{"formula": "the aqueous equilibrium [Ce(H2O)8]³⁺ + CH4N2O ⇌ [Ce(CH4N2O)(H2O)7]³⁺ + H2O", "case": "ligand, in any protonation state: urea", "xc": "ωB97M-V/SMD//B3LYP-D4 with 12 explicit outer waters", "remark": "this method missed its lab check; the method's mean absolute error on like measurements is 2.5 log units", "log10 of the binding constant at 25 °C": 1.9, "standard Gibbs energy of reaction at 25 °C [kJ/mol]": -10.9}
{"formula": "4H-silicon carbide", "case": "complex of vanadium substituting for Si and Be substituting for Si, 4H polytype, charge 0, spin 1/2, on the hexagonal site of Si and the quasi-cubic site of Si, about C1 symmetry, nucleus: Si with 4 C at 1.86 to 1.90 Å, 1.86 Å from the atom with the most spin, the 2nd highest in isotropic coupling's size of 3 such", "xc": "hybrid DFT (HSE06)", "net spin on the atom (in its Voronoi cell) [electrons]": 0.005, "net s spin on the atom (in its PAW sphere) [electrons]": -0.003, "net p spin on the atom (in its PAW sphere) [electrons]": -0.006, "net d spin on the atom (in its PAW sphere) [electrons]": 0.009}
{"formula": "decomposition of surface-bound CH3OH to surface-bound CH2OH and H on Ir(111) with 9.7 coadsorbed O atoms per nm²", "case": "A = 1.03 nm²", "xc": "RPBE//rev-vdW-DF2", "remark": "the layer rearranges into a higher form than its reference, and a lower one may exist; the barrier may be too high, as the path starts above the reactants' lowest state; the search may have missed a lower arrangement of the layer; the reactant is unbound in this method, so this means little", "activation barrier from the adsorbed reactant [eV]": 1.35}
{"formula": "the second transition state in the aqueous oxidation of the Ge-Si bond of GeH(OH)2-SiH3 (a cluster model of SiGe) by H2O2", "case": "3 further explicit waters, etchant at 1 mol/L, multistep oxidation; at this point: Ge-Si breaks", "xc": "B3LYP-D4/C-PCM", "Ge-Si distance (bond to the leaving group) [Å]": 2.811, "magnitude of the imaginary frequency [cm-1]": 70}
{"formula": "SiH3Cl adsorbed on Si-terminated Mo3Si(110) precovered with 7.4 Br per nm²", "case": "1.35 nm² cell", "xc": "RPBE//rev-vdW-DF2", "remark": "the same calculation in rev-vdW-DF2 missed its lab check on clean surfaces", "adsorption energy (negative if bound) [eV]": 0.13}
{"formula": "gas-phase dissociative ionization e⁻ + SbCl2(NEt2) → SbCl(NEt2) + Cl⁺ + 2 e⁻", "xc": "ωB97M-V//ωB97X-D3(BJ)", "remark": "not checked against measurements", "thermochemical threshold energy at 0 K [eV]": 16.46}
{"formula": "magnesium oxide", "case": "complex of N substituting for O and B substituting for Mg, charge -1, spin 1/2, about Cs symmetry, nucleus: N with 1 B at 1.42 Å and 5 Mg at 2.09 to 2.21 Å, part of the defect, 1.42 Å from the atom with the most spin", "xc": "PBEsol on HSE06 geometries", "remark": "this charge is never the stable one", "isotropic ¹⁴N hyperfine coupling a [MHz]": 24.5, "axial ¹⁴N hyperfine coupling b (A∥ = a + 2b) [MHz]": 2.62, "quadrupole coupling eQVzz/h of ¹⁴N [MHz]": -0.88, "net spin on the atom (in its Voronoi cell) [electrons]": 0.041}
{"formula": "BaTiO3 in the perovskite structure with 4 Na and 4 Ta substituting for Ba and Ti, respectively, per 8 f.u.", "case": "single quasirandom supercell relaxed to zero stress, Cc, pseudocubic axes ordered a ≤ b ≤ c", "xc": "r2SCAN+rVV10", "remark": "not checked against measurements", "lattice constant a [Å]": 3.960, "lattice constant b [Å]": 3.981, "lattice constant c [Å]": 3.981, "volume per formula unit [Å³]": 62.77, "mean bond angle at the anions that join octahedra [degrees]": 175.1, "largest deviation of a cell angle from 90° [degrees]": 0.2}